a-InGaZnO$_4$ obtained at a quenching rate of 270 K ps⁻¹, In atom (bonded to 6 O; 3.59 Å from the defect) at an O vacancy holding two H (charge 0; as two H on metals; the missing O was bonded to 2 In, 1 Ga and 1 Zn; nearest metals Ga at 1.8 Å, In at 2.2 Å, In at 2.3 Å, Zn at 2.3 Å and In at 3.6 Å) by DFT (r2SCAN) (remark: such values missed their lab check, which had only other elements; a learned potential made the glass) => ¹¹⁵In NQCC (C_Q) 93 MHz, η$_Q$ 0.73
amorphous In-Ga-Zn-O (In:Ga:Zn = 3:1:2), In atom (bonded to 5 O at 2.02 to 2.30 Å), melt-quench model no. 1, without defects by HSE06 on r2SCAN geometries (remark: such values missed their lab check, which had only other elements; a learned potential made the glass) => ¹¹⁵In NQCC (C_Q) -268 MHz
amorphous In-Ga-Zn-O (In:Ga:Zn = 4:2:3), In atom (bonded to 6 O; 2.95 Å from the defect) at interstitial H (charge -1; as a hydroxyl; nearest metals Zn at 2.4 Å, In at 2.6 Å, In at 2.6 Å, In at 3.0 Å and In at 3.0 Å) by DFT (r2SCAN) (remark: such values missed their lab check, which had only other elements; a learned potential made the glass; it may ionize in a larger cell; metals trap two of the electrons, and in HSE06 such forms are almost never as stable as charge +1; includes a lasting rearrangement of the glass; the sign means little, as η is near 1) => ¹¹⁵In NQCC (C_Q) 64 MHz, η$_Q$ 0.98
amorphous In-Ga-Zn-O (In:Ga:Zn = 3:1:1), In atom (bonded to 6 O; 3.55 Å from the defect) at interstitial H (charge -1; as H on metal; nearest metals In at 1.7 Å, In at 2.1 Å, In at 3.1 Å, In at 3.5 Å and Ga at 4.0 Å) by LAK on r2SCAN geometries (remark: such values missed their lab check, which had only other elements; a learned potential made the glass; usually not the lowest form at this charge; includes a lasting rearrangement of the glass; the sign means little, as η is near 1) => ¹¹⁵In NQCC (C_Q) -172 MHz
a-In-Zn-O (cation ratio In:Zn = 1:1), In atom (bonded to 4 O at 1.99 to 2.21 Å), melt-quench model no. 1, without defects by LAK on r2SCAN geometries (remark: such values missed their lab check, which had only other elements; a learned potential made the glass) => ¹¹⁵In NQCC (C_Q) -436 MHz
amorphous In-Ga-Zn-O (In:Ga:Zn = 5:1:3), In atom (bonded to 5 O at 2.08 to 2.31 Å), melt-quench model no. 3, without defects by DFT (r2SCAN) (remark: such values missed their lab check, which had only other elements; a learned potential made the glass) => ¹¹⁵In NQCC (C_Q) 179 MHz, η$_Q$ 0.78
a-In-Ga-O (cation ratio In:Ga = 1:1), In atom (bonded to 6 O at 2.07 to 2.27 Å), melt-quench model no. 2, without defects by HSE06 on r2SCAN geometries (remark: such values missed their lab check, which had only other elements; a learned potential made the glass) => ¹¹⁵In NQCC (C_Q) -206 MHz
amorphous In-Ga-Zn oxide (In:Ga:Zn = 2:1:3), In atom (bonded to 6 O; 3.60 Å from the defect) at interstitial H (charge -1; as H on metal; nearest metals Zn at 1.6 Å, Zn at 1.9 Å, Zn at 2.8 Å, Zn at 3.0 Å and In at 3.1 Å) by HSE06 on r2SCAN geometries (remark: such values missed their lab check, which had only other elements; a learned potential made the glass; the structure isn't a minimum in HSE06; usually not the lowest form at this charge; the sign means little, as η is near 1) => ¹¹⁵In NQCC (C_Q) 318 MHz
a-In-Ga-O (cation ratio In:Ga = 1:2), In atom (neighbours O at 2.13, 2.13, 2.20, 2.23 and 2.34 Å; H at 1.84 Å; nearest metal Ga at 3.03 Å; 1.84 Å from the defect) at interstitial H (charge -1; as H on metal; nearest metals In at 1.8 Å, Ga at 2.1 Å, Ga at 3.1 Å, Ga at 3.4 Å and Ga at 3.7 Å) by HSE06 on r2SCAN geometries (remark: such values missed their lab check, which had only other elements; a learned potential made the glass; usually not the lowest form at this charge; the sign means little, as η is near 1) => ¹¹⁵In NQCC (C_Q) 267 MHz, η$_Q$ 0.88
a-In-Ga-O (cation ratio In:Ga = 3:1), In atom (with a share of the trapped electrons; neighbours O at 2.16, 2.26, 2.29 and 2.44 Å; nearest metal Ga at 2.71 Å; 1.89 Å from the defect) at an O vacancy (charge 0; the missing O was bonded to 1 In and 2 Ga; nearest metals Ga at 1.5 Å, In at 1.9 Å, Ga at 2.4 Å, Ga at 2.7 Å and Ga at 3.5 Å) by LAK on r2SCAN geometries (remark: such values missed their lab check, which had only other elements; a learned potential made the glass) => ¹¹⁵In NQCC (C_Q) -252 MHz, η$_Q$ 0.81
amorphous In-Ga-Zn-O (In:Ga:Zn = 10:1:1), In atom (with a share of the trapped electrons; neighbours O at 2.07, 2.13 and 2.13 Å; H at 2.34 Å; nearest metal In at 2.97 Å; 1.66 Å from the defect) at an O vacancy holding one H (charge -1; as H on metal; the missing O was bonded to 3 In and 1 Zn; nearest metals In at 1.7 Å, In at 2.0 Å, In at 2.3 Å, In at 3.5 Å and In at 3.9 Å) by HSE06 on r2SCAN geometries (remark: such values missed their lab check, which had only other elements; a learned potential made the glass; it may ionize in a larger cell; metals trap two of the electrons, and in HSE06 such forms are almost never as stable as charge +1; the sign means little, as η is near 1) => ¹¹⁵In NQCC (C_Q) 219 MHz, η$_Q$ 0.89
amorphous In-Ga-Zn oxide (In:Ga:Zn = 2:1:2), In atom (bonded to 5 O and 1 H; to 6 O without the defect; 2.01 Å from the defect) at an O vacancy holding two H (charge +2; as one H on metal and a hydroxyl; the missing O was bonded to 2 In and 2 Zn; nearest metals In at 2.2 Å, In at 2.6 Å, Zn at 2.7 Å, Zn at 3.0 Å and In at 3.8 Å) by LAK on r2SCAN geometries (remark: such values missed their lab check, which had only other elements; a learned potential made the glass; the structure isn't a minimum in HSE06) => ¹¹⁵In NQCC (C_Q) 197 MHz
amorphous In-Ga-Zn oxide (In:Ga:Zn = 2:2:1), In atom (bonded to 6 O at 2.11 to 2.24 Å), defect-free, quenched sample 2 by LAK on r2SCAN geometries (remark: such values missed their lab check, which had only other elements; a learned potential made the glass) => ¹¹⁵In NQCC (C_Q) 134 MHz
amorphous In-Ga-Zn-O (In:Ga:Zn = 2:1:1), In atom (bonded to 6 O at 2.09 to 2.60 Å), melt-quench model no. 7, without defects by r2SCAN with semicore states (remark: such values missed their lab check, which had only other elements; a learned potential made the glass) => ¹¹⁵In NQCC (C_Q) -217 MHz
amorphous In-Ga-Zn oxide (In:Ga:Zn = 1:4:1), In atom (neighbours O at 2.09, 2.17, 2.21, 2.31 and 2.32 Å; H at 1.86 Å; nearest metal Ga at 2.91 Å; 1.86 Å from the defect) at interstitial H (charge -1; as H on metal; nearest metals In at 1.9 Å, In at 2.0 Å, Zn at 2.8 Å, In at 2.9 Å and Ga at 3.2 Å) by DFT (r2SCAN) (remark: such values missed their lab check, which had only other elements; a learned potential made the glass; usually not the lowest form at this charge; the sign means little, as η is near 1) => ¹¹⁵In NQCC (C_Q) -206 MHz, η$_Q$ 0.91
amorphous In-Ga-Zn-O (In:Ga:Zn = 1:1:2), In atom (bonded to 5 O; 3.76 Å from the defect) at an O vacancy holding one H (charge +1; as H on metal; the missing O was bonded to 1 In and 2 Zn; nearest metals Zn at 1.8 Å, In at 2.0 Å, Zn at 2.8 Å, Zn at 2.9 Å and Zn at 3.0 Å) by LAK on r2SCAN geometries (remark: such values missed their lab check, which had only other elements; a learned potential made the glass) => ¹¹⁵In NQCC (C_Q) 282 MHz
non-crystalline In$_2$O$_3$, In atom (bonded to 4 O; 3.84 Å from the defect) at an O vacancy (charge 0; the missing O was bonded to 3 In; nearest metals In at 1.7 Å, In at 2.0 Å, In at 2.6 Å, In at 3.8 Å and In at 3.8 Å) by LAK on r2SCAN geometries (remark: such values missed their lab check, which had only other elements; a learned potential made the glass; it may ionize in a larger cell) => ¹¹⁵In NQCC (C_Q) -181 MHz
amorphous In-Zn oxide (In:Zn = 1:3), In atom (bonded to 5 O; to 6 O without the defect; 2.91 Å from the defect) at interstitial H (charge +1; as a hydroxyl; nearest metals Zn at 2.3 Å, In at 2.5 Å, Zn at 2.7 Å, Zn at 2.7 Å and Zn at 2.8 Å) by HSE06 on r2SCAN geometries (remark: such values missed their lab check, which had only other elements; a learned potential made the glass; includes a lasting rearrangement of the glass) => ¹¹⁵In NQCC (C_Q) 298 MHz
amorphous In-Ga-Zn-O (In:Ga:Zn = 4:1:1), In atom (bonded to 6 O; 3.64 Å from the defect) at an O vacancy holding two H (charge +2; as one H on metal and a hydroxyl; the missing O was bonded to 3 In and 1 Zn; nearest metals Zn at 1.9 Å, In at 2.1 Å, In at 2.2 Å, In at 2.4 Å and In at 3.6 Å) by HSE06 on r2SCAN geometries (remark: such values missed their lab check, which had only other elements; a learned potential made the glass) => ¹¹⁵In NQCC (C_Q) 102 MHz
amorphous In-Ga-Zn-O (In:Ga:Zn = 1:2:1), In atom (bonded to 5 O at 2.06 to 2.26 Å), melt-quench model no. 2, without defects by HSE06 on r2SCAN geometries (remark: such values missed their lab check, which had only other elements; a learned potential made the glass) => ¹¹⁵In NQCC (C_Q) -232 MHz
a-In-Zn-O (cation ratio In:Zn = 5:1), In atom (with a share of the trapped electrons; neighbours O at 2.15, 2.17, 2.24, 2.24 and 2.62 Å; nearest metal In at 2.76 Å; 2.96 Å from the defect) at interstitial H (charge -1; as a hydroxyl; nearest metals In at 2.5 Å, In at 2.6 Å, In at 2.6 Å, In at 2.7 Å and In at 3.0 Å) by HSE06 on r2SCAN geometries (remark: such values missed their lab check, which had only other elements; a learned potential made the glass; it may ionize in a larger cell; metals trap two of the electrons, and in HSE06 such forms are almost never as stable as charge +1; includes a lasting rearrangement of the glass) => ¹¹⁵In NQCC (C_Q) 292 MHz, η$_Q$ 0.51
amorphous In-Ga-Zn-O (In:Ga:Zn = 5:1:6), In atom (bonded to 5 O; 3.82 Å from the defect) at an O vacancy holding one H (charge -1; as H on metal; the missing O was bonded to 2 In and 2 Zn; nearest metals Zn at 1.8 Å, In at 2.0 Å, Zn at 2.3 Å, In at 2.7 Å and In at 3.7 Å) by LAK on r2SCAN geometries (remark: such values missed their lab check, which had only other elements; a learned potential made the glass; it may ionize in a larger cell; metals trap two of the electrons, and in HSE06 such forms are almost never as stable as charge +1) => ¹¹⁵In NQCC (C_Q) 206 MHz
a-In-Ga-O (cation ratio In:Ga = 2:1), In atom (bonded to 6 O; 3.45 Å from the defect) at interstitial H (charge +1; as a hydroxyl; nearest metals In at 2.6 Å, In at 2.6 Å, In at 2.9 Å, In at 3.2 Å and Ga at 3.4 Å) by LAK on r2SCAN geometries (remark: such values missed their lab check, which had only other elements; a learned potential made the glass) => ¹¹⁵In NQCC (C_Q) 167 MHz